Simulation summary

CrNi3Tl2Se4 in P-4m2, +1% uniaxial strain along [001], other dimensions held / GGA-PBE / electronic density of states near the Fermi level (within about 0.2 eV) 0.931 states/eV per atom / spin polarisation in the vicinity of the Fermi level 41.29 % / maximum local spin moment 2.793 Bohr magnetons
MoFeCuMg in P4mm, #99, on the lattice of MoFeCuIn / GGA-PBEsol / electronic density of states near the Fermi level (within about 0.2 eV) 0.853 states/eV per atom / average electron speed at the Fermi level 2.364 10⁵ m/s / spin polarisation in the vicinity of the Fermi level -19.18 % / maximum local spin moment 2.092 Bohr magnetons